Simulation summary

compound; system; method; remark; standard reduction potential on the SHE scale [V]
aqueous half-reaction [Ru(C2H4NO2)(H2O)4]²⁺ + e⁻ ⇌ [Ru(C2H4NO2)(H2O)4]⁺; ligand, in any protonation state: glycinate; r²SCAN-D4/SMD//B3LYP-D4 with no outer waters and a literature proton hydration energy; "the same calculation in ωB97M-V/SMD missed its lab check; the method's mean absolute error on like measurements is 0.26 V"; -0.07
aqueous half-reaction [MoO3Cl]⁻ + H2O + e⁻ ⇌ [MoO2Cl(OH)2]²⁻; -; r²SCAN-D4/SMD//B3LYP-D4 with no outer waters and a literature proton hydration energy; "the same calculation in ωB97M-V/SMD missed its lab check; the method's mean absolute error on like measurements is 0.26 V"; -1.24
aqueous half-reaction [Co(NO3)(H2O)5]²⁺ + e⁻ ⇌ [Co(NO3)(H2O)5]⁺; ligand, in any protonation state: nitrate; r²SCAN-D4/SMD//B3LYP-D4 with 12 explicit outer waters; the method's mean absolute error on like measurements is 0.30 V; 1.01
aqueous half-reaction [SnF(H2O)5]³⁺ + 2 e⁻ ⇌ [SnF(H2O)3]⁺ + 2 H2O; -; r²SCAN-D4/SMD//B3LYP-D4 with 12 explicit outer waters; the method's mean absolute error on like measurements is 0.30 V; 0.24
aqueous half-reaction [Co(H2O2)(O2)(H2O)4]⁺ + e⁻ ⇌ [Co(HO2)2(H2O)3] + H2O; ligand, in any protonation state: peroxide; PBE0-D3(BJ)/SMD//B3LYP-D4 with no outer waters and a literature proton hydration energy; "the same calculation in ωB97M-V/SMD missed its lab check; the method's mean absolute error on like measurements is 0.38 V; a ligand is largely a radical, so the oxidation state is only formal"; 0.39
aqueous half-reaction [MoOCl(OH)3(H2O)]⁻ + H⁺ + e⁻ ⇌ [MoCl(OH)4(H2O)]⁻; -; ωB97M-V/SMD//B3LYP-D4 with no outer waters; "this method missed its lab check; the method's mean absolute error on like measurements is 0.49 V"; -0.28
aqueous half-reaction [Ir(OH)6]²⁻ + e⁻ ⇌ [Ir(OH)6]³⁻; -; r²SCAN-D4/SMD//B3LYP-D4 with no outer waters and a literature proton hydration energy; "the same calculation in ωB97M-V/SMD missed its lab check; the method's mean absolute error on like measurements is 0.26 V"; -1.38
aqueous half-reaction [Co(C2H4NO2)(H2O)4]²⁺ + e⁻ ⇌ [Co(C2H4NO2)(H2O)4]⁺; ligand, in any protonation state: glycinate; LC-ωPBE-D3(BJ)/SMD//B3LYP-D4 with no outer waters and a literature proton hydration energy; "the same calculation in ωB97M-V/SMD missed its lab check; the method's mean absolute error on like measurements is 0.44 V"; 1.67
the aqueous half-reaction [Mn(OH)4(H2O)2]⁻ + e⁻ ⇌ [Mn(OH)4]²⁻ + 2 H2O; -; r²SCAN-D4/SMD//B3LYP-D4 with 12 explicit outer waters; the method's mean absolute error on like measurements is 0.30 V; -0.74
aqueous half-reaction [Cu(HS)(H2O)4]⁺ + e⁻ ⇌ [Cu(HS)(H2O)] + 3 H2O; ligand, in any protonation state: sulfide; r²SCAN-D4/SMD//B3LYP-D4 with 12 explicit outer waters; the method's mean absolute error on like measurements is 0.30 V; 0.24
aqueous half-reaction [Pd(OH)2(H2O)4]²⁺ + 2 H⁺ + 2 e⁻ ⇌ [Pd(H2O)4]²⁺ + 2 H2O; -; PBE0-D3(BJ)/SMD//B3LYP-D4 with 12 explicit outer waters; "the method's mean absolute error on like measurements is 0.19 V; a structure keeps a stray imaginary mode"; 1.63
the aqueous half-reaction [AuCl(H2O)3]²⁺ + 2 e⁻ ⇌ [AuCl(H2O)] + 2 H2O; -; ωB97M-V/SMD//B3LYP-D4 with no outer waters and a literature proton hydration energy; "this method missed its lab check; the method's mean absolute error on like measurements is 0.49 V"; 2.17
aqueous half-reaction [TiO(H2O)5]²⁺ + H⁺ + e⁻ ⇌ [Ti(OH)(H2O)5]²⁺; -; ωB97M-V/SMD//B3LYP-D4 with 12 explicit outer waters; the method's mean absolute error on like measurements is 0.19 V; 0.33
the aqueous half-reaction [RuF(OH)2(H2O)3]⁺ + e⁻ ⇌ [RuF(OH)2(H2O)3]; -; r²SCAN-D4/SMD//B3LYP-D4 with no outer waters and a literature proton hydration energy; "the same calculation in ωB97M-V/SMD missed its lab check; the method's mean absolute error on like measurements is 0.26 V"; 0.15
reduction [SbCl(OH)₅]⁻ + 2 H⁺ + 2 e⁻ → [SbCl(OH)₃]⁻ + 2 H₂O in aqueous solution; -; PBE0-D3(BJ)/SMD//B3LYP-D4 with 12 explicit outer waters; the method's mean absolute error on like measurements is 0.19 V; 0.68
aqueous half-reaction [SbOF(OH)4]²⁻ + 2 H⁺ + 2 e⁻ ⇌ [SbF(OH)4]²⁻ + H2O; -; DLPNO-CCSD(T)/CBS//B3LYP-D4 plus ωB97M-V/SMD solvation with no outer waters; "the same calculation in ωB97M-V/SMD missed its lab check; the method's mean absolute error on like measurements is 0.29 V"; 0.23
the aqueous half-reaction [AsO(OH)3] + 2 H⁺ + 2 e⁻ ⇌ [As(OH)3] + H2O; -; ωB97M-V/SMD//B3LYP-D4 with 12 explicit outer waters; "the method's mean absolute error on like measurements is 0.19 V; a structure keeps a stray imaginary mode"; 0.44
aqueous half-reaction [CeF4(H2O)4] + e⁻ ⇌ [CeF4(H2O)2]⁻ + 2 H2O; -; PBE0-D3(BJ)/SMD//B3LYP-D4 with no outer waters and a literature proton hydration energy; "the same calculation in ωB97M-V/SMD missed its lab check; the method's mean absolute error on like measurements is 0.38 V"; 0.69
aqueous half-reaction [Cu(OH)3(H2O)] + H2O + e⁻ ⇌ [Cu(OH)3(H2O)2]⁻; -; ωB97M-V/SMD//B3LYP-D4 with 12 explicit outer waters; the method's mean absolute error on like measurements is 0.19 V; 1.80
the aqueous half-reaction [Mn(OH)2(H2O)4]⁺ + H⁺ + e⁻ ⇌ [Mn(OH)(H2O)5]⁺; -; ωB97M-V/C-PCM//B3LYP-D4 with no outer waters; the same calculation in ωB97M-V/SMD missed its lab check; 1.18
aqueous half-reaction [Cu(OH)3(H2O)] + H2O + H⁺ + e⁻ ⇌ [Cu(OH)2(H2O)3]; -; LC-ωPBE-D3(BJ)/SMD//B3LYP-D4 with no outer waters; "the same calculation in ωB97M-V/SMD missed its lab check; the method's mean absolute error on like measurements is 0.44 V"; 1.97
aqueous half-reaction [MoO2F2(H2O)2] + e⁻ ⇌ [MoOF2(OH)2]⁻ + H2O; -; LC-ωPBE-D3(BJ)/SMD//B3LYP-D4 with no outer waters and a literature proton hydration energy; "the same calculation in ωB97M-V/SMD missed its lab check; the method's mean absolute error on like measurements is 0.44 V"; 0.30
aqueous half-reaction [SeO2(OH)2] + 2 e⁻ ⇌ [SeO3]²⁻ + H2O; -; PBE0-D3(BJ)/SMD//B3LYP-D4 with no outer waters and a literature proton hydration energy; "the same calculation in ωB97M-V/SMD missed its lab check; the method's mean absolute error on like measurements is 0.38 V"; 0.52
the aqueous half-reaction [WO2(OH)2(H2O)2] + H⁺ + e⁻ ⇌ [WO(OH)3(H2O)2]; -; ωB97M-V/C-PCM//B3LYP-D4 with no outer waters; the same calculation in ωB97M-V/SMD missed its lab check; -0.51